Simulation summary

When In₃Ag₅O₄ (space group Pm) is calculated with SevenNet-0 (machine-learned potential), the softest optical mode frequency at q = 0 (negative if unstable) is 15.78 cm⁻¹. We ran PBE+D3(BJ) on TaPtS₄ (space group P2/m) and found that its softest optical mode frequency at q = 0 (negative if unstable) is -106.7 cm⁻¹. We ran PET-OMat-S (machine-learned potential) on Ti3MoSi4 (space group Pm) and found that its softest optical mode frequency at q = 0 (negative if unstable) is 166.8 cm⁻¹. We ran CHGNet 0.3.0 (machine-learned potential) on HgS (space group P6₃mc) and found that its softest optical mode frequency at q = 0 (negative if unstable) is 22.26 cm⁻¹. When W₂Ta₂GeSi₇ (space group Pm) is calculated with MACE-MPA-0 (machine-learned potential), the softest optical mode frequency at q = 0 (negative if unstable) is 112.6 cm⁻¹. We ran PBE+D3(BJ) on Bi2Te3 (space group R-3m) and found that its softest optical mode frequency at q = 0 (negative if unstable) is 42.10 cm⁻¹. We ran GFN1-xTB (tight binding) on ordered Sn₀.₂₅Si₀.₇₅ (space group Fmm2) ((010) in-plane biaxial strain of +0.75%) and found that its softest optical mode frequency at q = 0 (negative if unstable) is 75.97 cm⁻¹. We ran SevenNet-0+D3(BJ) (machine-learned potential) on Mg₂Cd₂Zn₃Se₇ (space group R3m) and found that its softest optical mode frequency at q = 0 (negative if unstable) is 20.67 cm⁻¹.